Calculated properties

Task: estimate the DFT-r2SCAN result for wurtzite GaN with Be on 8.33% of the cation sites and Ti on 8.33% of the cation sites (stress-free, one quasi-random Ga40Be4Ti4N48 cell) (remark: the same calculation in r2SCAN+rVV10 missed its lab check).
Answer: electronic dielectric constant in the basal plane 5.64 and ε∞ (E ∥ c) 5.90

Q: What does DFT-HSE06 give for wurtzite AlN with In on 16.7% of the cation sites, with the dopants filling adjacent basal planes in turn (stress-free, Al40In8N48 cell) (remark: the same calculation in r2SCAN+rVV10 missed its lab check)?
A: The electronic dielectric constant in the basal plane is 4.46 and the ε∞ (E ∥ c) is 4.68.

Q: What does DFT-PBEsol give for Mg/Ti co-substituted wurtzite GaN with cation-site fractions of 16.7% Mg and 16.7% Ti ((0001) film, -2% epitaxial strain, one Ga32Mg8Ti8N48 SQS supercell) (remark: the same calculation in r2SCAN+rVV10 missed its lab check)?
A: The electronic dielectric constant in the basal plane is 6.26 and the ε∞ (E ∥ c) is 6.58.

Q: What does DFT-PBEsol give for Mg/Si co-substituted wurtzite GaN with cation-site fractions of 16.7% Mg and 16.7% Si ((0001) film, 0% epitaxial strain, one Ga32Mg8Si8N48 SQS supercell) (remark: the same calculation in r2SCAN+rVV10 missed its lab check)?
A: The electronic dielectric constant in the basal plane is 5.47 and the ε∞ (E ∥ c) is 5.66.